Calculated properties

compound, case, method, remark, "energy of the initial state relative to the neutral dangling bond alone, H2 in the gas and a hole at the valence edge of 4H-SiC [eV]", "energy of the transition state relative to the neutral dangling bond alone, H2 in the gas and a hole at the valence edge of 4H-SiC [eV]", "energy of the final state relative to the neutral dangling bond alone, H2 in the gas and a hole at the valence edge of 4H-SiC [eV]"
"near-interface Si dangling bond with three C back-bonds at SiO2 on both polar faces of 4H-SiC, in model 3", "0.6 Å into the 4H-SiC from interface 1, the Si face, (0001), of 4H-SiC against SiO2, total charge +1, reaction: Si-H + H in a bond of the channel → bare Si + H2", r²SCAN, one path at one site in one model; the same calculation in HSE06 missed its lab check, -1.30, -0.16, -1.21